Calculated properties

crystal & case & theory & remark & O 1s XPS peak position on a binding-energy scale zeroed at the adsorbate-free surface's vacuum level and calibrated with one measured line [eV] \\
\hline
AlN(0001) with 0.75 ML OH and 0.25 ML H₂O together capping every top Al atom & surface O atom (bonded to 2 H and Al; donating an H bond to Cl, donating an H bond to O; level with the adsorbate-free surface's top heavy atom) beside reacted HfCl4 (split into Cl3Hf (on O) and Cl (with no bond to the surface)), coverage 1.00 per nm² & HSE06 ΔSCF on r2SCAN+rVV10 geometries & its lab check passed, but had no case like this; the slab has an unscreened polarization field; the surface is metastable, as it has a lower form; the slab's own field lowers the top's lines by roughly 0.55 eV against the substrate's; other products may be lower & 537.66 \\